Calculated properties

Within r²SCAN on HSE06 geometries, Cd on Sn's site in rutile SnO2 in P42/mnm (charge -1, spin 1/2, about C2h symmetry, nucleus: Sn with 6 O at 1.98 to 2.08 Å, 3.89 Å from the atom with the most spin, mean of 2 alike) is found to have a net spin on the atom (in its Voronoi cell) of 0.000 electrons. The complex formed by gallium incorporated on the aluminum sublattice and carbon incorporated on the aluminum sublattice (Ga$_{\mathrm{Al}}$–C$_{\mathrm{Al}}$) in alpha-Al$_2$O$_3$ (charge 0, spin 1/2, about C1 symmetry, nucleus: Al with 6 O at 1.75 to 2.17 Å, 3.15 Å from the atom with the most spin, mean of 2 alike) was studied in PBEsol on HSE06 geometries (remark: this charge is never the stable one), where its net spin on the atom (in its Voronoi cell) equals 0.009 electrons. The complex formed by carbon incorporated on the oxygen sublattice and carbon incorporated on the oxygen sublattice (C$_{\mathrm{O}}$–C$_{\mathrm{O}}$) in HfO$_2$ in Pca2$_1$ (charge +1, spin 1/2, on the O site with 4 Hf at a mean 2.18 Å and the O site with 4 Hf at a mean 2.18 Å, about C1 symmetry, nucleus: Hf with 6 O at 1.97 to 2.48 Å and 2 C at 2.27 to 2.29 Å, 2.27 Å from the atom with the most spin) was studied in DD-PBE0 on HSE06 geometries (remark: the electron may be partly the host's own), where its net spin on the atom (in its Voronoi cell) equals 0.100 electrons. Osmium incorporated on the silicon sublattice (Os$_{\mathrm{Si}}$) in 4H-SiC (4H polytype, charge -1, spin 1/2, on the hexagonal site of Si, about Cs symmetry, nucleus: Os with 4 C at 2.00 to 2.06 Å, part of the defect and with the most spin) was studied in r²SCAN on HSE06 geometries, where its net spin on the atom (in its Voronoi cell) equals 0.351 electrons. Within HSE06, Mn on Ga's site next to a vacancy of Ga in wurtzite GaN in P63mc (charge -3, spin 2, about Cs symmetry, nucleus: Mn with 4 N at 1.83 to 2.07 Å, part of the defect and with the most spin) (remark: may be spin-contaminated) is found to have a net spin on the atom (in its Voronoi cell) of 3.999 electrons, a net s spin on the atom (in its PAW sphere) of 0.026 electrons, a net p spin on the atom (in its PAW sphere) of 0.072 electrons and a net d spin on the atom (in its PAW sphere) of 3.787 electrons. Sodium incorporated on the gallium sublattice (Na$_{\mathrm{Ga}}$) in cubic GaAs (charge -1, spin 1/2, about C3v symmetry, nucleus: Ga with 4 As at 2.44 to 2.46 Å, 2.44 Å from the atom with the most spin, mean of 3 alike) was studied in PBEsol on HSE06 geometries, where its net spin on the atom (in its Voronoi cell) equals 0.006 electrons. Within HSE06, interstitial Mn in diamond-cubic Ge in Fd-3m (at the measured lattice, charge +1, spin 2, about C3v symmetry, nucleus: Ge with 4 Ge at 2.43 to 2.53 Å and 1 Mn at 2.88 Å, 2.88 Å from the atom with the most spin, mean of 3 alike) is found to have a net spin on the atom (in its Voronoi cell) of -0.033 electrons, a net s spin on the atom (in its PAW sphere) of 0.001 electrons, a net p spin on the atom (in its PAW sphere) of -0.019 electrons and a net d spin on the atom (in its PAW sphere) of 0.001 electrons. Within r²SCAN on HSE06 geometries, B on Si's site next to P on Si's site in HfSiO4 in I41/amd (charge -1, spin 1/2, about C1 symmetry, nucleus: Hf with 8 O at 2.11 to 2.27 Å, 3.48 Å from the atom with the most spin) (remark: this charge is never the stable one) is found to have a net spin on the atom (in its Voronoi cell) of 0.009 electrons. The complex formed by vanadium in an interstitial position and gold at a substitutional site in diamond cubic Si (charge 0, spin 1, about C3v symmetry, nucleus: Si with 4 Si at 2.35 to 2.36 Å, 8.22 Å from the atom with the most spin, mean of 3 alike) was studied in HSE06, where its net spin on the atom (in its Voronoi cell) equals -0.019 electrons, its net s spin on the atom (in its PAW sphere) equals -0.002 electrons and its net p spin on the atom (in its PAW sphere) equals -0.008 electrons. Mo on Al's site in wurtzite AlN in P63mc (charge 0, spin 1/2, about Cs symmetry, nucleus: N with 3 Al at 1.87 to 1.89 Å and 1 Mo at 1.98 Å, 1.98 Å from the atom with the most spin, mean of 2 alike) was studied in r²SCAN on HSE06 geometries (remark: the ground state is unsure), where its net spin on the atom (in its Voronoi cell) equals 0.063 electrons. Within HSE06, rhenium incorporated on the silicon sublattice (Re$_{\mathrm{Si}}$) in beta-Si$_3$N$_4$ (charge 0, spin 1/2, about Cs symmetry, nucleus: Re with 5 N at 1.89 to 2.58 Å, part of the defect and with the most spin) is found to have a net spin on the atom (in its Voronoi cell) of 0.710 electrons, a net s spin on the atom (in its PAW sphere) of 0.007 electrons, a net p spin on the atom (in its PAW sphere) of 0.004 electrons and a net d spin on the atom (in its PAW sphere) of 0.712 electrons. The complex formed by a silicon vacancy and tin incorporated on the germanium sublattice (V$_{\mathrm{Si}}$–Sn$_{\mathrm{Ge}}$) in zinc-blende Si$_{0.5}$Ge$_{0.5}$ in F$\bar{4}$3m (an ordered alloy, charge -1, spin 1/2, about Cs symmetry, nucleus: Si with 3 Ge at 2.39 to 2.45 Å and 1 Sn at 2.73 Å, 4.25 Å from the atom with the most spin) was studied in r²SCAN on HSE06 geometries (remark: sensitive to the k-mesh), where its net spin on the atom (in its Voronoi cell) equals -0.028 electrons. Within HSE06, the complex formed by tantalum incorporated on the hafnium sublattice and aluminum incorporated on the zirconium sublattice (Ta$_{\mathrm{Hf}}$–Al$_{\mathrm{Zr}}$) in ordered Hf$_{0.5}$Zr$_{0.5}$O$_2$ in Pc (polar orthorhombic phase, Hf and Zr in alternate (001) planes, charge +1, spin 1/2, about C1 symmetry, nucleus: Zr with 7 O at 2.04 to 2.48 Å, 2.48 Å from the atom with the most spin) (remark: a lower, rearranged state exists) is found to have a net spin on the atom (in its Voronoi cell) of -0.007 electrons, a net s spin on the atom (in its PAW sphere) of -0.001 electrons and a net d spin on the atom (in its PAW sphere) of -0.005 electrons. Within r²SCAN on HSE06 geometries, F on O's site next to interstitial H in ZrSiO4 in I41/amd (charge +1, spin 1/2, about C1 symmetry, nucleus: F with 1 Si at 1.66 Å and 2 Zr at 2.35 to 2.54 Å, part of the defect, 2.35 Å from the atom with the most spin) (remark: this charge is never the stable one) is found to have a net spin on the atom (in its Voronoi cell) of 0.032 electrons. Within r²SCAN on HSE06 geometries, zinc at a substitutional site (Zn$_{\mathrm{C}}$) in cubic diamond (C) (charge 0, spin 1, about C2v symmetry, nucleus: C with 3 C at 1.49 to 1.50 Å and 1 Zn at 1.84 Å, with the most spin, mean of 2 alike) is found to have a net spin on the atom (in its Voronoi cell) of 0.392 electrons. Within PBEsol on HSE06 geometries, zinc incorporated on the yttrium sublattice (Zn$_{\mathrm{Y}}$) in bixbyite Y$_2$O$_3$ (charge -2, spin 1/2, on the Y site with 6 O at a mean 2.28 Å, about C1 symmetry, nucleus: Y with 6 O at 2.25 to 2.35 Å, 3.17 Å from the atom with the most spin) (remark: this charge is never the stable one) is found to have a net spin on the atom (in its Voronoi cell) of 0.073 electrons. The complex formed by the oxygen self-interstitial and titanium incorporated on the zirconium sublattice (O$_{\mathrm{i}}$–Ti$_{\mathrm{Zr}}$) in monoclinic ZrO$_2$ (charge +1, spin 1/2, about C1 symmetry, nucleus: O with 1 O at 1.35 Å and 3 Zr at 2.20 to 2.78 Å, part of the defect and with the most spin) was studied in r²SCAN on HSE06 geometries, where its net spin on the atom (in its Voronoi cell) equals 0.497 electrons. The complex formed by lithium in an interstitial position and boron incorporated on the silicon sublattice (Li$_{\mathrm{i}}$–B$_{\mathrm{Si}}$) in alpha-quartz SiO$_2$ (charge +1, spin 1/2, about C1 symmetry, nucleus: Si with 4 O at 1.59 to 1.67 Å, 1.67 Å from the atom with the most spin) was studied in DD-PBE0 on HSE06 geometries, where its net spin on the atom (in its Voronoi cell) equals -0.007 electrons. Ga on P's site in zinc-blende InP in F-43m (charge +3, spin 1/2, about Cs symmetry, nucleus: In with 4 P at 2.53 to 2.63 Å, 3.66 Å from the atom with the most spin, mean of 2 alike) was studied in DD-PBE0 on HSE06 geometries (remark: this charge is never the stable one), where its net spin on the atom (in its Voronoi cell) equals 0.003 electrons.